Simulation summary

amorphous SiO2 film surface with an areal OH density of 4.1/nm², reaction MoOF4 → MoOF3* + F* at a full inhibitor layer of (dimethylamino)trimethylsilane (bound by SiMe3(NMe2) + H* → SiC3H9* + C2H7N; 2.8 per nm²), less one molecule per cell,, 1.45 nm² periodic slab, gas held at 10 Pa | transition-state theory on r2SCAN+rVV10 (remark: not checked against measurements; an unconfirmed saddle; one patch of a glass that a learned potential made; the product can fall back, so it assumes a further step that takes 1 s; the slab has a lower form; with estimated vibrations) | log10 of the net turnover frequency in s⁻¹ at 250 °C, neglecting competing reactions: -6.0 | log10 of the net turnover frequency in s⁻¹ at 400 °C, neglecting competing reactions: -7.8 | log10 of the net turnover frequency in s⁻¹ at 550 °C, neglecting competing reactions: -8.9